Within r²SCAN+rVV10, triclinic Hg2Ga2I7 [P1] is found to have a DOS at EF of 0.22 per eV per atom.

Within r2SCAN meta-GGA, tetragonal Sc2CoNi [P4/mmm] is found to have a magnitude of CQ(Co) of 16.2 MHz, a maximum cobalt nuclear quadrupole resonance (NQR) frequency of 3.48 MHz and a Ni-site Vzz of -0.01 ×10²¹ V/m².

Within r2SCAN meta-GGA, trigonal Zr2In9 [P-3m1] is found to have an imaginary part of the interband dielectric function at 3 eV of 17 and an imaginary part of the interband dielectric function at 5 eV of 7.8.

Within r2SCAN meta-GGA, monoclinic CsK2InO3 [C2/m] is found to have an In 5p electron count per atom (filled states) of 0.9, a normalized first moment of the occupied In 5p projected density of states about the VBM of -1.68 eV, an O 2p electron count per atom (filled states) of 5.2 and a normalized first moment of the occupied O 2p projected density of states about the VBM of -0.76 eV.

rhombohedral EuSnBr4 [R-3m] was studied in r²SCAN+rVV10, where its magnetic polarization J equals 0.39 T and its spin polarization at EF equals 77 %.

Within r²SCAN+rVV10, RaSn5Br12 [C2/m] is found to have a Ra-site Vzz of 9.55 ×10²¹ V/m² and a quadrupole asymmetry parameter for radium of 0.06.

orthorhombic Al2(B3O7)(OH) [Pnma] was studied in r2SCAN meta-GGA, where its Al-site Vzz equals -1.01 ×10²¹ V/m², its quadrupole asymmetry parameter for aluminum equals 0.50, its magnitude of CQ(Al) equals 3.57 MHz, its maximum aluminum nuclear quadrupole resonance (NQR) frequency equals 1.02 MHz, its H-site Vzz equals 4.07 ×10²¹ V/m² and its quadrupole asymmetry parameter for hydrogen equals 0.02.

monoclinic Ti6CoPd5 [C2/m] was studied in r2SCAN meta-GGA, where its ⟨q_Bader⟩(Ti) equals 1.28 e, its ⟨q_Bader⟩(Co) equals -1.17 e and its ⟨q_Bader⟩(Pd) equals -1.30 e.

Within r²SCAN+rVV10, monoclinic Rb3LaY2S6 [C2/m] is found to have a Rb 4p electron count per atom (filled states) of 6.0, a normalized first moment of the occupied Rb 4p projected density of states about the VBM of -9.97 eV, a La 5d electron count per atom (filled states) of 1.7, a La 4f electron count per atom (filled states) of 0.2, a normalized first moment of the occupied La 4f projected density of states about the VBM of -0.73 eV and an Y 4d electron count per atom (filled states) of 1.7.

Within r2SCAN meta-GGA, rhombohedral Rh3Pd2 [R-3m] is found to have a plasma energy ħω_p of 6.89 eV, an RMS Fermi velocity of 4.47 ×10⁵ m/s, a ρλ of 5.43 ×10⁻¹⁶ Ω m², a lowest plasma frequency ωp of 5.72 eV, a highest plasma frequency ωp in any direction of 7.41 eV and a product of resistivity and electron mean free path along the most favourable axis of 4.63 ×10⁻¹⁶ Ω m².

Within r2SCAN meta-GGA, orthorhombic Cu8Au4In [Pmm2] is found to have a reflectivity (450 nm) of 60 %, a reflectivity (550 nm) of 67 %, a reflectivity (633 nm) of 70 % and a reflectivity (650 nm) of 70 %.

tetragonal Ti3WNi2 [P4/mmm] was studied in r2SCAN meta-GGA, where its plasma energy ħω_p equals 4.41 eV, its RMS Fermi velocity equals 3.16 ×10⁵ m/s, its ρλ equals 8.55 ×10⁻¹⁶ Ω m², its lowest plasma frequency ωp equals 3.72 eV, its highest plasma frequency ωp in any direction equals 4.72 eV and its product of resistivity and electron mean free path along the most favourable axis equals 7.03 ×10⁻¹⁶ Ω m².

Within r²SCAN+rVV10, triclinic C14H11N3S2 [P-1] is found to have an n-type DOS effective mass of 5.1 m_e, an effective density of states in the conduction band at room temperature of 2.9e+20 cm⁻³, an energy offset of the second conduction band from the first of 0.06 eV, a mh* of 6.6 m_e, a density of states effective mass of holes of 5.8 m_e and a Nv at room temperature of 3.5e+20 cm⁻³.

orthorhombic CaIn [Cmmm] was studied in r2SCAN meta-GGA, where its ⟨q_Bader⟩(Ca) equals 1.30 e and its ⟨q_Bader⟩(In) equals -1.30 e.

monoclinic Ba2LaWO6 [C2/m] was studied in r²SCAN+U, where its elastic tensor component C44 equals 33.2 GPa, its elastic tensor component C55 equals 68.6 GPa, its elastic tensor component C66 equals 24.3 GPa, its elastic tensor component C15 equals 17.8 GPa, its elastic tensor component C25 equals -21.5 GPa and its elastic tensor component C35 equals -17.2 GPa.

Ba3SiO5 [P-43m] was studied in r2SCAN meta-GGA, where its Ba 5p electron count per atom (filled states) equals 5.9, its normalized first moment of the occupied Ba 5p projected density of states about the VBM equals -11.37 eV, its Si 3p electron count per atom (filled states) equals 0.9, its normalized first moment of the occupied Si 3p projected density of states about the VBM equals -4.09 eV, its O 2p electron count per atom (filled states) equals 5.3 and its normalized first moment of the occupied O 2p projected density of states about the VBM equals -2.24 eV.